* KNa2ZnH5 (Immm), (001) in-plane biaxial strain of -1.5%: PBEsol+D3 energy difference ΔE with respect to the unstrained lattice 1.879 meV per atom, avg. in-plane stress (+ = tension) -1.174 GPa
* CuZn2GaTe4 (I-42m), (100) in-plane biaxial strain of -1.6%: MACE-MPA-0 (machine-learned potential) energy difference ΔE with respect to the unstrained lattice 2.682 meV per atom, avg. in-plane stress (+ = tension) -0.934 GPa
* Ca3AlO4F (I4/mcm): DD-r2SCANH calculated band gap Eg 8.20 eV
* Ga5Al2PAs6 (R3m): PBEsol Debye characteristic temperature from elastic data 356.1 K, reciprocal of the direction-averaged inverse hole effective mass 0.134 m_e
* RhCo3Al4 (P4/mmm): HSE06 formation energy from the elements -0.67 eV/atom
* Cu2InGaS4 (I-4): r2SCAN calculated band gap Eg 0.81 eV
* Ni4Sn5Ge3 (P-43m): HSE06 highest zone-center phonon frequency of the computed cell 218.3 cm^-1, enthalpy of mixing ΔH_mix from the Fm-3m end members NiSn2 and NiGe2 38.18 meV per atom
* W4Rh (R-3m), in the unit cell of Nb4Rh: HSE06 electronic density of states near the Fermi level (within about 0.2 eV) 1.008 states/eV per atom
* Zr2InN (P63/mmc): r2SCAN lowest q = 0 optical phonon frequency ν_opt (minus sign if imaginary) 66.09 cm^-1
* MgCd6Se6Te (R3m): HSE06 calculated direct band gap 1.427 eV
* ScGaO3 (Pcca): HSE06 average volume per atom 11.7 A^3/atom
* BeCd2Te3 (P3m1): r2SCAN average volume per atom 30.9 A^3/atom
* Ba2CaSiO5 (P-42m): r2SCAN+D4 direction-averaged optical dielectric constant 3.308, n∞ (orientational average) 1.819, linear birefringence (e-ray index minus o-ray index) -0.005
* Y6NbO12 (R-3): rMS-RPBEl electronic density of states near the Fermi level (within about 0.4 eV) 0.569 states/eV per atom
* Cu3TaS3Te (R3m): LDA+SOC (remark: doubtful: it includes the strain energy of another functional's geometry) formation energy from the elements -0.55 eV/atom
* Ti4NiAg (Cmmm): HISS+SOC electronic density of states near the Fermi level (within about 0.2 eV) 0.391 states/eV per atom
* TiRh2Li (P4/mmm), on the lattice of TiRh2Zn: r2SCAN (remark: doubtful) (ρλ)_c 9.378 10⁻¹⁶ Ω m²
* AlBN2 (P3m1), at 2.5 GPa: r2SCAN lowest q = 0 optical phonon frequency ν_opt (minus sign if imaginary) 318.3 cm^-1, mean κ_lat (T = 300 K) 28.50 W/mK, phonon thermal conductivity perpendicular to the c-axis at room temperature 22.04 W/mK, c-axis phonon thermal conductivity κph at room temperature 41.41 W/mK, average lattice thermal conductivity of the isotopically pure crystal at room temperature 28.72 W/mK
* NaBaHgSb (F-43m): PBEsol calculated direct band gap 0.969 eV
* SnGeSiN4 (Imma): PBEsol bulk modulus B0 233 GPa
* ZnMoS4 (P2/c): r2SCAN+rVV10 unit-cell edge length a 5.559 Å, lattice parameter b 7.711 Å, unit-cell parameter c 5.725 Å, mass density 3.937 g/cm³, average distance from each atom to its closest neighbor 2.271 Å, cell angle beta (conventional cell) 95.50 degrees
* CaGa3Al (I4mm): AM05 electronic density of states near the Fermi level (within about 0.2 eV) 0.190 states/eV per atom
* ordered Hf0.5Zr0.5Mn2 (F-43m), +1% uniaxial strain parallel to [110]: HSE06 calculated band gap Eg 0.00 eV
* VCuAl (I4mm), in the unit cell of TaCuAl: PBEsol (remark: doubtful) c-axis unscreened plasma energy 2.010 eV
* TaNb2V3Mn6 (Cmmm): r2SCAN average volume per atom 12.9 A^3/atom
* ordered Ge0.5Si3.5C (R3m), (0001) in-plane biaxial strain of -1%: r2SCAN average volume per atom 16.1 A^3/atom
* ordered WSe0.5STe0.5 (P1): LDA reciprocal of the direction-averaged inverse hole effective mass 0.902 m_e
* Au2MgSiSe2Te2 (C2): TASK calculated band gap Eg 2.28 eV
* chalcopyrite CdSnAs2 (I-42d), +3% uniaxial strain along [110], other dimensions held: PET-OMAD-S+D3(BJ) (machine-learned potential) (remark: without LO-TO splitting) top zone-centre optical mode 224 cm^-1
* ordered Sn0.5Ge0.2Si0.3 (Imm2), (100) in-plane biaxial strain of -0.8%: HSE06 electronic density of states near the Fermi level (within about 0.2 eV) 0.031 states/eV per atom, energy difference ΔE with respect to the unstrained lattice 1.499 meV per atom, avg. in-plane stress (+ = tension) -1.079 GPa
* BaRu2GeP (I4mm): HSE06 electronic density of states near the Fermi level (within about 0.2 eV) 0.325 states/eV per atom, Hill shear modulus 56.69 GPa, E_Hill 136.1 GPa, C11 202.3 GPa, C12 70.34 GPa, C13 39.25 GPa
* TiTaWAl (F-43m): SCAN+rVV10 (remark: doubtful: the average over energy may be far from the value at the Fermi level itself, and can even change the other way) electronic density of states near the Fermi level (within about 0.2 eV) 0.363 states/eV per atom